Computed values

- CuRhMg3 (No. 63): r2SCAN nearest neighbours (Mg–Rh) 2.65 Å, nearest neighbours (Mg–Cu) 2.67 Å
- Pu3Na5O12 (No. 189): r2SCAN nearest neighbours (Pu–O) 1.86 Å, nearest neighbours (Na–O) 2.32 Å
- Ni2LaSi (No. 194): r2SCAN nearest neighbours (Ni–Si) 2.36 Å, nearest neighbours (La–Ni) 2.93 Å
- AgCsSeBr6 (No. 149): r2SCAN+rVV10 nearest neighbours (Se–Br) 2.59 Å, nearest neighbours (Ag–Br) 2.83 Å, nearest neighbours (Cs–Br) 3.55 Å
- SnNb2Hf (No. 123): r2SCAN nearest neighbours (Hf–Sn) 2.90 Å, nearest neighbours (Nb–Nb) 2.90 Å
- Ba5As2 (No. 15): r2SCAN+rVV10 nearest neighbours (Ba–As) 3.29 Å
- C6H6N2O2 (No. 14): r2SCAN+rVV10 nearest neighbours (H–N) 1.02 Å, nearest neighbours (C–H) 1.08 Å, nearest neighbours (C–O) 1.25 Å, nearest neighbours (C–N) 1.32 Å
- Ni2Nb9S6 (P-62m): r2SCAN nearest neighbours (Nb–S) 2.39 Å, nearest neighbours (Ni–Nb) 2.52 Å
- SmPrK2S4 (No. 10): r2SCAN+rVV10 nearest neighbours (Sm–S) 2.82 Å, nearest neighbours (Pr–S) 2.87 Å, nearest neighbours (K–S) 3.18 Å
- WTaO4 (No. 65): r2SCAN+U nearest neighbours (Ta–O) 1.96 Å, nearest neighbours (W–O) 2.12 Å
- monoclinic Li3Sc2P3O12: r2SCAN nearest neighbours (P–O) 1.51 Å, nearest neighbours (Li–O) 1.91 Å, nearest neighbours (Sc–O) 1.98 Å
- Hg3Th (No. 194): r2SCAN nearest neighbours (Hg–Hg) 3.13 Å, nearest neighbours (Th–Hg) 3.21 Å
- Ba6Ru3O12Cl2 (P-3m1): r2SCAN nearest neighbours (Ru–O) 1.87 Å, nearest neighbours (Ba–O) 2.54 Å, nearest neighbours (Ba–Cl) 3.14 Å
- silver arsenide (Ag3As) (No. 221): r2SCAN nearest neighbours (Ag–Ag) 2.92 Å, nearest neighbours (Ag–As) 2.92 Å
- GaSi64 (P-43m): r2SCAN nearest neighbours (Si–Si) 2.35 Å, nearest neighbours (Ga–Si) 2.49 Å
- ZrRb2Te3 (No. 15): r2SCAN+rVV10 nearest neighbours (Zr–Te) 2.69 Å, nearest neighbours (Rb–Te) 3.61 Å
- Ni3W (No. 139): r2SCAN nearest neighbours (Ni–Ni) 2.51 Å, nearest neighbours (W–Ni) 2.51 Å
- UGaRbBr6 (No. 163): r2SCAN+U nearest neighbours (U–Br) 2.80 Å, nearest neighbours (Ga–Br) 3.09 Å, nearest neighbours (Rb–Br) 3.46 Å
- CaInF6 (Fm-3m): r2SCAN nearest neighbours (In–F) 2.07 Å, nearest neighbours (Ca–F) 2.24 Å
- CuMo5Nb6 (No. 71): r2SCAN nearest neighbours (Nb–Mo) 2.75 Å, nearest neighbours (Nb–Cu) 2.79 Å
- Pd2ThSi2 (No. 139): r2SCAN nearest neighbours (Si–Si) 2.37 Å, nearest neighbours (Pd–Si) 2.49 Å, nearest neighbours (Th–Si) 3.21 Å
- Bi2Sr6PS (No. 14): r2SCAN+rVV10 nearest neighbours (Sr–P) 2.92 Å, nearest neighbours (Sr–S) 2.94 Å, nearest neighbours (Sr–Bi) 3.37 Å
- C5H10N3O4P (P-1): r2SCAN+rVV10 nearest neighbours (H–O) 1.01 Å, nearest neighbours (H–N) 1.02 Å, nearest neighbours (C–H) 1.08 Å, nearest neighbours (C–N) 1.32 Å, nearest neighbours (P–O) 1.51 Å
- BaCeAgS3 (Cmcm): r2SCAN+rVV10 nearest neighbours (Ag–S) 2.52 Å, nearest neighbours (Ce–S) 2.86 Å, nearest neighbours (Ba–S) 3.12 Å
- Co2TlCsBr6 (No. 15): r2SCAN+U+rVV10 nearest neighbours (Co–Br) 2.37 Å, nearest neighbours (Tl–Br) 3.22 Å, nearest neighbours (Cs–Br) 3.66 Å
- C3H8INO2 (No. 14): r2SCAN+rVV10 nearest neighbours (H–O) 1.00 Å, nearest neighbours (H–N) 1.03 Å, nearest neighbours (C–H) 1.09 Å, nearest neighbours (C–O) 1.22 Å, nearest neighbours (H–I) 2.39 Å
- Ni2MoSi2 (No. 127): r2SCAN nearest neighbours (Ni–Si) 2.36 Å, nearest neighbours (Mo–Si) 2.57 Å
- MoW7 (No. 229): r2SCAN nearest neighbours (W–Mo) 2.74 Å, nearest neighbours (W–W) 2.74 Å
- Ga9Pt2Tb3 (No. 71): r2SCAN nearest neighbours (Ga–Ga) 2.50 Å, nearest neighbours (Pt–Ga) 2.53 Å, nearest neighbours (Tb–Ga) 3.01 Å
- AuPdBa6 (No. 163): r2SCAN nearest neighbours (Ba–Pd) 3.19 Å, nearest neighbours (Ba–Au) 3.29 Å
- Ga4IrMg (No. 12): r2SCAN nearest neighbours (Ir–Ga) 2.52 Å, nearest neighbours (Mg–Ga) 2.67 Å
- SnAlNb4C2 (No. 187): r2SCAN nearest neighbours (Nb–C) 2.19 Å, nearest neighbours (Nb–Al) 2.87 Å, nearest neighbours (Nb–Sn) 2.98 Å